Calculated properties

MACE-MPA-0 (machine-learned potential) gives silver indium oxide [R3m] a formation energy from the elements of -1.08 eV per atom.
MACE-MPA-0+D3(BJ) (machine-learned potential) gives Cd<sub>3</sub>S<sub>2</sub>Se [P3m1] a formation energy from the elements of -0.64 eV per atom.
PBE+U predicts that V<sub>2</sub>Ga<sub>4</sub>O<sub>9</sub> [Pbam] has a formation energy from the elements of -2.12 eV per atom.
PET-MAD-S 1.6 (machine-learned potential) predicts that Mo2Se8TiW [Pm] (remark: doubtful: it includes the strain energy of another functional's geometry) has a formation energy from the elements of -0.71 eV per atom.